Relaxed structures from a DFT study of interstitial H at the coincidence interface of Si-terminated NiSi2(111) with N-terminated TiN(111)

They can include metastable forms and reference structures, such as a clean host or a free molecule. Learned potentials proposed many of the starting structures, and made any amorphous part.

A slab (HN48Ni36Si72Ti36), relaxed in r2SCAN with the first 45 atoms held:
193
Lattice="9.52 3.2978 0 -7.616 6.5957 0 0 0 37.05" pbc="T T F"
Ti 0.306 1.656 12.431
Ti 2.287 3.661 12.417
Ti -0.454 4.377 12.404
Ti -3.348 4.911 12.533
Ti 3.202 8.759 12.548
Ti -2.504 2.222 12.554
Ti 5.094 3.204 12.62
Ti 4.212 5.913 12.556
Ti 1.45 6.527 12.563
Ti -1.447 7.036 12.591
Ti -4.405 7.54 12.559
Ti 0.417 9.352 12.62
N 1.895 2.041 13.598
N -0.888 2.814 13.59
N 1.159 4.834 13.589
N 6.697 3.858 13.659
N -1.688 5.34 13.724
N 0.177 7.631 13.656
N -2.803 8.081 13.655
N 0.099 0.089 13.759
N -3.789 3.319 13.809
N 3.753 4.257 13.755
N -4.71 5.871 13.808
N 3.059 7.093 13.819
Si -4.98 4.329 14.694
Si 1.004 1.163 14.906
Si -1.187 4.036 14.895
Si 2.369 4.491 14.895
Si 6.536 4.207 15.338
Si 0.58 7.601 15.334
Si -3.011 7.752 15.336
Ni -3.132 3.182 15.876
Ni -4.908 6.486 15.88
Ni 2.627 6.594 15.879
Ni 0.74 3.223 16.095
Ni 8.427 3.162 16.114
Ni 4.562 3.312 16.117
Ni -1.251 6.493 16.138
Si -1.142 2.089 16.631
Si 2.664 2.154 16.641
Si 0.696 5.419 16.644
Si -3.08 5.336 16.718
Si 4.481 5.473 16.72
Si -1.163 8.72 16.693
Si 2.723 8.744 16.725
N 1.996 2.124 6.501
N -0.874 2.677 6.5
N -3.728 3.229 6.519
N 6.744 3.775 6.528
N 3.9 4.328 6.516
N 1.041 4.886 6.5
N -1.82 5.434 6.512
N -4.672 5.974 6.518
N 2.944 7.082 6.52
N 0.085 7.636 6.526
N -2.762 8.175 6.526
N 1.986 9.821 6.516
Ti -1.184 1.028 7.331
Ti 3.579 2.681 7.33
Ti 0.72 3.23 7.297
Ti -2.134 3.782 7.318
Ti -4.991 4.329 7.335
Ti 5.485 4.878 7.342
Ti 2.627 5.426 7.322
Ti -0.233 5.98 7.326
Ti -3.09 6.533 7.337
Ti -5.947 7.078 7.322
Ti 1.67 8.173 7.342
Ti -1.183 8.726 7.362
N 0.393 1.575 8.839
N 2.318 3.772 8.839
N -0.547 4.34 8.835
N 5.162 3.218 8.886
N -3.403 4.881 8.879
N -6.265 5.43 8.883
N 7.048 5.429 8.867
N 4.211 5.973 8.883
N 1.366 6.543 8.866
N -1.489 7.083 8.881
N -4.349 7.61 8.865
N 0.394 9.285 8.886
Ti 1.992 2.111 9.978
Ti -0.881 2.685 9.974
Ti 3.898 4.327 10.013
Ti 1.054 4.89 9.973
Ti -1.818 5.434 9.998
Ti -4.673 5.966 10.036
Ti -7.534 6.525 10.014
Ti 5.785 6.53 10.035
Ti 2.951 7.086 10.043
Ti 6.732 3.783 10.067
Ti 0.102 7.642 10.061
Ti -2.766 8.16 10.06
N 0.719 3.228 11.178
N -2.138 3.797 11.239
N 2.64 5.42 11.249
N -5.958 7.066 11.249
N 3.586 2.629 11.268
N -4.992 4.328 11.297
N 8.289 4.347 11.269
N 5.463 4.866 11.301
N -0.192 6.013 11.258
N -3.068 6.52 11.29
N 1.669 8.198 11.3
N -1.183 8.729 11.346
Si -3.103 3.211 18.187
Si -4.945 6.487 18.189
Si 2.652 6.559 18.19
Si 0.744 3.22 18.308
Si 8.411 3.229 18.323
Si 4.515 3.27 18.324
Si -1.186 6.475 18.339
Ni -1.199 2.141 19.038
Ni 2.654 2.071 19.037
Ni 0.774 5.449 19.037
Ni -1.167 8.728 19.022
Ni -3.089 5.381 19.088
Ni 4.525 5.463 19.087
Ni 2.682 8.722 19.102
Si 0.729 1.036 19.812
Si -1.15 4.328 19.801
Si 2.641 4.301 19.784
Si 6.436 4.335 19.805
Si -3.061 7.598 19.811
Si 0.745 7.632 19.809
Si -4.972 4.326 19.865
Si -1.175 2.136 21.377
Si 2.647 2.095 21.372
Si -3.083 5.411 21.396
Si 0.748 5.422 21.365
Si 4.549 5.441 21.391
Si -1.168 8.73 21.368
Si 2.642 8.722 21.41
Ni -1.152 4.341 22.124
Ni 2.649 4.287 22.096
Ni 6.453 4.335 22.133
Ni -3.052 7.613 22.142
Ni 0.712 7.619 22.141
Ni 0.72 1.035 22.15
Ni -4.976 4.332 22.194
Si -3.043 3.228 22.932
Si 0.725 3.227 22.934
Si 4.576 3.228 22.911
Si 8.342 3.232 22.935
Si 2.626 6.498 22.865
Si -4.99 6.552 22.933
Si -1.176 6.498 22.976
Si 2.659 4.293 24.441
Si -4.985 4.35 24.496
Si -1.168 4.275 24.544
Si 6.54 4.368 24.546
Si -3.059 7.633 24.486
Si 0.695 7.582 24.481
Si 0.643 1.081 24.581
Ni 2.608 6.473 25.121
Ni 8.341 3.134 25.211
Ni 4.596 3.235 25.193
Ni -3.096 3.265 25.197
Ni 0.77 3.278 25.218
Ni -4.974 6.58 25.214
Ni -1.211 6.503 25.304
Si 4.542 5.441 25.943
Si 2.66 8.678 25.894
Si 2.661 2.178 25.981
Si 0.716 5.426 26.046
Si -3.125 5.421 26.096
Si -1.169 8.722 26.068
Ni -1.138 2.059 26.564
Si -2.99 3.195 27.519
Si 4.561 3.295 27.546
Si 2.572 6.445 27.474
Si 0.658 3.181 27.582
Si 8.431 3.184 27.567
Si -5.01 6.64 27.603
Si -1.222 6.586 27.687
Ni 2.742 8.554 28.087
Ni 2.684 2.302 28.221
Ni 4.548 5.537 28.167
Ni 0.683 5.431 28.349
Ni -3.123 5.412 28.401
Ni -1.181 8.797 28.375
Ni 0.659 1.014 28.771
Si -1.269 2.071 29.011
Si -1.176 4.431 29.12
Si 2.644 4.423 29.134
Si 0.789 7.698 29.124
Si -3.113 7.684 29.17
Si 6.147 4.309 29.355
Si 4.337 7.527 29.482
H -3.823 4.966 29.87
Si 2.544 9.051 30.34
Si 2.341 1.471 30.355
Si 4.335 5.332 30.585

A slab (HN48Ni36Si72Ti36), relaxed in r2SCAN with the first 45 atoms held:
193
Lattice="9.52 3.2978 0 -7.616 6.5957 0 0 0 37.05" pbc="T T F"
Ti 0.306 1.656 12.431
Ti 2.287 3.661 12.417
Ti -0.454 4.377 12.404
Ti -3.348 4.911 12.533
Ti 3.202 8.759 12.548
Ti -2.504 2.222 12.554
Ti 5.094 3.204 12.62
Ti 4.212 5.913 12.556
Ti 1.45 6.527 12.563
Ti -1.447 7.036 12.591
Ti -4.405 7.54 12.559
Ti 0.417 9.352 12.62
N 1.895 2.041 13.598
N -0.888 2.814 13.59
N 1.159 4.834 13.589
N 6.697 3.858 13.659
N -1.688 5.34 13.724
N 0.177 7.631 13.656
N -2.803 8.081 13.655
N 0.099 0.089 13.759
N -3.789 3.319 13.809
N 3.753 4.257 13.755
N -4.71 5.871 13.808
N 3.059 7.093 13.819
Si -4.98 4.329 14.694
Si 1.004 1.163 14.906
Si -1.187 4.036 14.895
Si 2.369 4.491 14.895
Si 6.536 4.207 15.338
Si 0.58 7.601 15.334
Si -3.011 7.752 15.336
Ni -3.132 3.182 15.876
Ni -4.908 6.486 15.88
Ni 2.627 6.594 15.879
Ni 0.74 3.223 16.095
Ni 8.427 3.162 16.114
Ni 4.562 3.312 16.117
Ni -1.251 6.493 16.138
Si -1.142 2.089 16.631
Si 2.664 2.154 16.641
Si 0.696 5.419 16.644
Si -3.08 5.336 16.718
Si 4.481 5.473 16.72
Si -1.163 8.72 16.693
Si 2.723 8.744 16.725
N 1.996 2.124 6.501
N -0.874 2.677 6.5
N -3.728 3.229 6.519
N 6.744 3.774 6.528
N 3.9 4.327 6.516
N 1.041 4.886 6.5
N -1.82 5.434 6.512
N -4.672 5.974 6.518
N 2.944 7.082 6.52
N 0.085 7.636 6.527
N -2.762 8.175 6.526
N 1.986 9.821 6.516
Ti -1.184 1.028 7.331
Ti 3.579 2.681 7.33
Ti 0.721 3.23 7.298
Ti -2.134 3.782 7.318
Ti -4.992 4.329 7.335
Ti 5.485 4.878 7.342
Ti 2.627 5.426 7.323
Ti -0.233 5.98 7.326
Ti -3.09 6.533 7.337
Ti -5.947 7.078 7.322
Ti 1.67 8.173 7.343
Ti -1.183 8.726 7.362
N 0.393 1.575 8.839
N 2.318 3.772 8.839
N -0.547 4.34 8.835
N 5.162 3.218 8.886
N -3.403 4.881 8.879
N -6.265 5.429 8.883
N 7.048 5.429 8.867
N 4.211 5.973 8.883
N 1.366 6.543 8.866
N -1.489 7.083 8.881
N -4.349 7.61 8.866
N 0.394 9.285 8.886
Ti 1.992 2.112 9.978
Ti -0.881 2.685 9.974
Ti 3.898 4.327 10.014
Ti 1.054 4.89 9.973
Ti -1.818 5.434 9.998
Ti -4.673 5.966 10.036
Ti -7.534 6.525 10.014
Ti 5.786 6.53 10.035
Ti 2.951 7.086 10.043
Ti 6.732 3.783 10.066
Ti 0.102 7.642 10.062
Ti -2.767 8.159 10.06
N 0.719 3.228 11.178
N -2.138 3.797 11.239
N 2.64 5.42 11.249
N -5.958 7.066 11.249
N 3.586 2.629 11.268
N -4.992 4.328 11.297
N 8.289 4.347 11.269
N 5.463 4.866 11.302
N -0.192 6.013 11.259
N -3.068 6.52 11.29
N 1.669 8.198 11.301
N -1.183 8.73 11.346
Si -3.102 3.205 18.184
Si -4.939 6.487 18.189
Si 2.655 6.555 18.19
Si 0.745 3.212 18.31
Si 8.41 3.223 18.323
Si 4.519 3.265 18.325
Si -1.183 6.468 18.338
Ni -1.202 2.133 19.036
Ni 2.657 2.074 19.045
Ni 0.777 5.438 19.032
Ni -1.167 8.717 19.024
Ni -3.087 5.372 19.087
Ni 4.53 5.457 19.088
Ni 2.687 8.721 19.088
Si 0.73 1.032 19.805
Si -1.147 4.32 19.8
Si 2.646 4.303 19.794
Si 6.438 4.325 19.81
Si -3.062 7.588 19.812
Si 0.754 7.625 19.797
Si -4.974 4.321 19.863
Si -1.173 2.126 21.373
Si 2.654 2.104 21.379
Si -3.08 5.397 21.394
Si 0.758 5.412 21.36
Si 4.563 5.437 21.393
Si -1.164 8.711 21.371
Si 2.649 8.721 21.393
Ni 0.726 1.036 22.136
Ni -1.144 4.326 22.127
Ni 2.665 4.308 22.118
Ni 6.462 4.313 22.146
Ni -3.06 7.593 22.144
Ni 0.732 7.605 22.115
Ni -4.983 4.327 22.19
Si -3.049 3.218 22.909
Si 0.743 3.222 22.927
Si 4.578 3.211 22.913
Si 8.361 3.211 22.927
Si -5.003 6.54 22.939
Si -1.159 6.491 22.95
Si 2.633 6.511 22.915
Si 0.722 7.572 24.449
Si -1.145 4.249 24.544
Si 2.682 4.322 24.456
Si -4.999 4.352 24.489
Si -3.066 7.603 24.477
Si 0.645 1.08 24.57
Si 6.551 4.346 24.552
Ni 8.364 3.101 25.197
Ni 4.589 3.192 25.196
Ni -3.107 3.262 25.166
Ni 0.817 3.287 25.204
Ni 2.626 6.522 25.218
Ni -4.998 6.561 25.233
Ni -1.176 6.495 25.265
Si 4.546 5.397 25.914
Si 2.655 2.157 26.035
Si -3.094 5.426 26.017
Si -1.164 8.706 26.038
Si 0.739 5.431 26.052
Si 2.658 8.701 26.063
Ni -1.134 2.077 26.469
Si -3.132 3.263 27.439
Si 4.525 3.187 27.545
Si 8.353 3.165 27.507
Si 0.683 3.255 27.534
Si -4.975 6.571 27.548
Si 2.62 6.527 27.598
Si -1.174 6.558 27.617
Ni 4.51 5.379 28.112
Ni 2.641 2.16 28.318
Ni -3.1 5.444 28.302
Ni -1.171 8.756 28.348
Ni 0.712 5.412 28.354
Ni 2.731 8.676 28.4
Ni 0.313 1.237 28.455
Si -1.534 2.243 28.861
Si 4.61 7.494 29.143
Si 0.742 7.626 29.06
Si 2.66 4.342 29.184
Si -1.216 4.537 29.191
Si -3.037 7.624 29.158
Si 6.099 4.225 29.405
H 0.216 1.318 30.016
Si -5.939 7.02 29.962
Si 4.386 5.456 30.547
Si 3.192 2.065 30.754

A slab (HN48Ni36Si72Ti36), relaxed in r2SCAN with the first 45 atoms held:
193
Lattice="9.52 3.2978 0 -7.616 6.5957 0 0 0 37.05" pbc="T T F"
Ti 0.306 1.656 12.431
Ti 2.287 3.661 12.417
Ti -0.454 4.377 12.404
Ti -3.348 4.911 12.533
Ti 3.202 8.759 12.548
Ti -2.504 2.222 12.554
Ti 5.094 3.204 12.62
Ti 4.212 5.913 12.556
Ti 1.45 6.527 12.563
Ti -1.447 7.036 12.591
Ti -4.405 7.54 12.559
Ti 0.417 9.352 12.62
N 1.895 2.041 13.598
N -0.888 2.814 13.59
N 1.159 4.834 13.589
N 6.697 3.858 13.659
N -1.688 5.34 13.724
N 0.177 7.631 13.656
N -2.803 8.081 13.655
N 0.099 0.089 13.759
N -3.789 3.319 13.809
N 3.753 4.257 13.755
N -4.71 5.871 13.808
N 3.059 7.093 13.819
Si -4.98 4.329 14.694
Si 1.004 1.163 14.906
Si -1.187 4.036 14.895
Si 2.369 4.491 14.895
Si 6.536 4.207 15.338
Si 0.58 7.601 15.334
Si -3.011 7.752 15.336
Ni -3.132 3.182 15.876
Ni -4.908 6.486 15.88
Ni 2.627 6.594 15.879
Ni 0.74 3.223 16.095
Ni 8.427 3.162 16.114
Ni 4.562 3.312 16.117
Ni -1.251 6.493 16.138
Si -1.142 2.089 16.631
Si 2.664 2.154 16.641
Si 0.696 5.419 16.644
Si -3.08 5.336 16.718
Si 4.481 5.473 16.72
Si -1.163 8.72 16.693
Si 2.723 8.744 16.725
N 1.996 2.124 6.501
N -0.874 2.677 6.5
N -3.728 3.229 6.519
N 6.744 3.775 6.528
N 3.9 4.328 6.516
N 1.041 4.886 6.5
N -1.819 5.434 6.512
N -4.672 5.974 6.518
N 2.944 7.082 6.52
N 0.085 7.636 6.526
N -2.762 8.175 6.526
N 1.986 9.821 6.516
Ti -1.184 1.028 7.331
Ti 3.579 2.681 7.33
Ti 0.721 3.23 7.298
Ti -2.134 3.782 7.318
Ti -4.991 4.329 7.335
Ti 5.485 4.878 7.342
Ti 2.627 5.426 7.323
Ti -0.233 5.98 7.326
Ti -3.089 6.533 7.337
Ti -5.946 7.078 7.322
Ti 1.67 8.173 7.342
Ti -1.183 8.726 7.362
N 0.393 1.575 8.839
N 2.318 3.772 8.839
N -0.547 4.34 8.835
N 5.162 3.218 8.886
N -3.403 4.881 8.879
N -6.265 5.43 8.883
N 7.048 5.429 8.867
N 4.211 5.973 8.883
N 1.366 6.543 8.866
N -1.489 7.083 8.881
N -4.348 7.61 8.866
N 0.394 9.285 8.886
Ti 1.992 2.111 9.978
Ti -0.881 2.685 9.974
Ti 3.898 4.327 10.013
Ti 1.054 4.89 9.973
Ti -1.817 5.434 9.998
Ti -4.673 5.966 10.036
Ti -7.534 6.525 10.014
Ti 5.785 6.53 10.035
Ti 2.952 7.086 10.043
Ti 6.732 3.783 10.066
Ti 0.103 7.642 10.061
Ti -2.766 8.16 10.06
N 0.719 3.228 11.178
N -2.138 3.797 11.239
N 2.64 5.42 11.249
N -5.958 7.066 11.249
N 3.586 2.629 11.268
N -4.992 4.328 11.297
N 8.289 4.347 11.269
N 5.463 4.866 11.301
N -0.192 6.013 11.258
N -3.068 6.52 11.29
N 1.669 8.198 11.3
N -1.183 8.729 11.346
Si -3.104 3.208 18.187
Si -4.944 6.488 18.188
Si 2.651 6.559 18.19
Si 0.746 3.22 18.309
Si 8.411 3.229 18.323
Si 4.516 3.268 18.324
Si -1.187 6.473 18.339
Ni -1.198 2.14 19.035
Ni 2.655 2.07 19.041
Ni 0.773 5.448 19.041
Ni -1.166 8.724 19.024
Ni -3.091 5.378 19.087
Ni 4.523 5.461 19.086
Ni 2.682 8.723 19.099
Si 0.728 1.036 19.812
Si -1.151 4.327 19.801
Si 2.64 4.3 19.788
Si 6.437 4.334 19.799
Si -3.061 7.594 19.812
Si 0.749 7.632 19.81
Si -4.975 4.324 19.865
Si -1.168 2.136 21.373
Si 2.652 2.093 21.376
Si -3.084 5.405 21.396
Si 0.75 5.421 21.369
Si 4.551 5.439 21.391
Si -1.163 8.726 21.37
Si 2.647 8.722 21.406
Ni -1.153 4.337 22.126
Ni 2.651 4.288 22.103
Ni 6.46 4.336 22.121
Ni -3.049 7.605 22.143
Ni 0.722 7.619 22.14
Ni 0.724 1.035 22.151
Ni -4.981 4.327 22.194
Si -3.046 3.226 22.928
Si 0.725 3.226 22.934
Si 4.585 3.225 22.896
Si 8.346 3.232 22.935
Si -4.989 6.546 22.934
Si 2.628 6.497 22.884
Si -1.164 6.496 22.972
Si 2.669 4.292 24.447
Si -4.992 4.347 24.498
Si 6.548 4.375 24.535
Si -3.05 7.616 24.488
Si 0.714 7.584 24.483
Si 0.653 1.08 24.581
Si -1.165 4.274 24.55
Ni 8.346 3.145 25.209
Ni 4.621 3.224 25.166
Ni -3.107 3.275 25.192
Ni 0.773 3.279 25.21
Ni 2.617 6.471 25.153
Ni -4.976 6.565 25.221
Ni -1.183 6.502 25.291
Si 2.676 2.171 25.942
Si 4.546 5.419 25.945
Si 2.657 8.68 25.907
Si -3.11 5.438 26.075
Si 0.729 5.42 26.082
Si -1.15 8.712 26.078
Ni -1.146 2.084 26.547
Si -3.042 3.221 27.501
Si 4.598 3.241 27.527
Si 2.616 6.45 27.533
Si 0.693 3.178 27.567
Si 8.429 3.196 27.563
Si -5.002 6.602 27.655
Si -1.177 6.56 27.68
Ni 2.708 2.255 28.147
Ni 2.689 8.589 28.096
Ni 4.555 5.435 28.168
Ni -3.105 5.417 28.361
Ni 0.726 5.401 28.386
Ni -1.151 8.758 28.388
Si -1.256 2.082 28.913
Ni 0.754 0.99 29.009
Si -1.199 4.445 29.155
Si 4.528 7.588 29.246
Si -3.109 7.661 29.174
Si 0.81 7.653 29.156
Si 2.65 4.349 29.265
Si 6.195 4.263 29.372
H -0.117 1.562 30.118
Si 2.556 1.931 30.414
Si 2.64 8.884 30.375
Si 4.431 5.423 30.562

A slab (HN48Ni36Si72Ti36), relaxed in r2SCAN with the first 45 atoms held:
193
Lattice="9.52 3.2978 0 -7.616 6.5957 0 0 0 37.05" pbc="T T F"
Ti 0.306 1.656 12.431
Ti 2.287 3.661 12.417
Ti -0.454 4.377 12.404
Ti -3.348 4.911 12.533
Ti 3.202 8.759 12.548
Ti -2.504 2.222 12.554
Ti 5.094 3.204 12.62
Ti 4.212 5.913 12.556
Ti 1.45 6.527 12.563
Ti -1.447 7.036 12.591
Ti -4.405 7.54 12.559
Ti 0.417 9.352 12.62
N 1.895 2.041 13.598
N -0.888 2.814 13.59
N 1.159 4.834 13.589
N 6.697 3.858 13.659
N -1.688 5.34 13.724
N 0.177 7.631 13.656
N -2.803 8.081 13.655
N 0.099 0.089 13.759
N -3.789 3.319 13.809
N 3.753 4.257 13.755
N -4.71 5.871 13.808
N 3.059 7.093 13.819
Si -4.98 4.329 14.694
Si 1.004 1.163 14.906
Si -1.187 4.036 14.895
Si 2.369 4.491 14.895
Si 6.536 4.207 15.338
Si 0.58 7.601 15.334
Si -3.011 7.752 15.336
Ni -3.132 3.182 15.876
Ni -4.908 6.486 15.88
Ni 2.627 6.594 15.879
Ni 0.74 3.223 16.095
Ni 8.427 3.162 16.114
Ni 4.562 3.312 16.117
Ni -1.251 6.493 16.138
Si -1.142 2.089 16.631
Si 2.664 2.154 16.641
Si 0.696 5.419 16.644
Si -3.08 5.336 16.718
Si 4.481 5.473 16.72
Si -1.163 8.72 16.693
Si 2.723 8.744 16.725
N 1.996 2.124 6.501
N -0.874 2.677 6.5
N -3.728 3.229 6.519
N 6.744 3.774 6.528
N 3.9 4.328 6.516
N 1.041 4.886 6.5
N -1.82 5.434 6.512
N -4.672 5.974 6.518
N 2.944 7.082 6.52
N 0.085 7.636 6.527
N -2.762 8.175 6.526
N 1.986 9.821 6.516
Ti -1.184 1.028 7.331
Ti 3.579 2.681 7.33
Ti 0.72 3.23 7.298
Ti -2.134 3.782 7.318
Ti -4.991 4.329 7.335
Ti 5.485 4.878 7.343
Ti 2.627 5.426 7.323
Ti -0.233 5.98 7.326
Ti -3.09 6.533 7.337
Ti -5.947 7.078 7.322
Ti 1.67 8.173 7.343
Ti -1.183 8.726 7.362
N 0.393 1.575 8.839
N 2.318 3.772 8.839
N -0.547 4.34 8.835
N 5.162 3.218 8.886
N -3.403 4.881 8.879
N -6.265 5.43 8.884
N 7.048 5.429 8.867
N 4.211 5.973 8.883
N 1.366 6.543 8.866
N -1.489 7.083 8.881
N -4.349 7.61 8.866
N 0.394 9.285 8.886
Ti 1.992 2.111 9.978
Ti -0.881 2.685 9.974
Ti 3.898 4.327 10.013
Ti 1.054 4.89 9.973
Ti -1.818 5.434 9.998
Ti -4.673 5.966 10.036
Ti -7.534 6.525 10.014
Ti 5.785 6.53 10.035
Ti 2.951 7.086 10.043
Ti 6.732 3.783 10.067
Ti 0.103 7.642 10.062
Ti -2.766 8.16 10.06
N 0.719 3.228 11.178
N -2.138 3.797 11.239
N 2.64 5.42 11.249
N -5.958 7.066 11.249
N 3.586 2.629 11.268
N -4.992 4.328 11.297
N 8.289 4.347 11.269
N 5.463 4.866 11.301
N -0.192 6.013 11.259
N -3.068 6.52 11.29
N 1.669 8.198 11.3
N -1.183 8.729 11.346
Si -3.101 3.208 18.186
Si -4.944 6.487 18.188
Si 2.652 6.559 18.189
Si 0.745 3.219 18.309
Si 8.413 3.228 18.323
Si 4.517 3.27 18.324
Si -1.186 6.476 18.339
Ni -1.196 2.138 19.039
Ni 2.654 2.07 19.038
Ni 0.774 5.447 19.036
Ni -1.166 8.729 19.025
Ni -3.09 5.379 19.082
Ni 4.526 5.465 19.086
Ni 2.685 8.721 19.104
Si 0.731 1.033 19.816
Si -1.152 4.327 19.798
Si 2.643 4.301 19.78
Si 6.437 4.338 19.807
Si -3.061 7.595 19.809
Si 0.748 7.631 19.808
Si -4.971 4.326 19.871
Si -1.165 2.133 21.378
Si 2.654 2.091 21.372
Si -3.081 5.407 21.391
Si 0.755 5.42 21.362
Si 4.555 5.444 21.391
Si -1.163 8.733 21.371
Si 2.65 8.719 21.413
Ni -1.15 4.339 22.117
Ni 2.658 4.286 22.091
Ni 6.458 4.343 22.137
Ni -3.047 7.606 22.136
Ni 0.718 7.617 22.137
Ni 0.73 1.029 22.161
Ni -4.971 4.331 22.206
Si -3.037 3.233 22.947
Si 0.731 3.227 22.921
Si 4.583 3.223 22.902
Si 8.343 3.231 22.931
Si 2.629 6.495 22.868
Si -4.979 6.55 22.951
Si -1.17 6.495 22.969
Si 2.673 4.29 24.434
Si -4.972 4.348 24.508
Si -1.153 4.277 24.531
Si -3.048 7.622 24.481
Si 0.71 7.582 24.475
Si 0.653 1.076 24.595
Si 6.548 4.382 24.55
Ni 2.618 6.468 25.13
Ni 8.335 3.135 25.203
Ni 4.61 3.223 25.18
Ni -3.077 3.285 25.225
Ni 0.782 3.281 25.193
Ni -4.951 6.573 25.247
Ni -1.191 6.501 25.291
Si 4.553 5.429 25.924
Si 2.657 8.679 25.875
Si 2.667 2.183 25.979
Si -3.094 5.435 26.115
Si 0.726 5.422 26.056
Si -1.161 8.715 26.075
Ni -1.116 2.056 26.55
Si 0.699 3.169 27.54
Si 4.566 3.262 27.538
Si 2.594 6.447 27.496
Si -2.978 3.195 27.551
Si 8.41 3.193 27.561
Si -5.004 6.606 27.653
Si -1.188 6.573 27.654
Ni 4.552 5.473 28.128
Ni 2.681 8.572 28.056
Ni 2.684 2.286 28.221
Ni -3.098 5.413 28.44
Ni 0.691 5.418 28.364
Ni -1.178 8.777 28.392
Ni 0.653 1.022 28.753
Si -1.269 2.09 29.004
Si 0.803 7.691 29.138
Si -1.149 4.431 29.191
Si 2.659 4.427 29.156
Si 4.477 7.596 29.232
Si -3.146 7.703 29.176
Si 6.154 4.294 29.364
H -2.401 5.149 29.95
Si 2.654 9.055 30.305
Si 2.317 1.473 30.378
Si 4.38 5.441 30.54
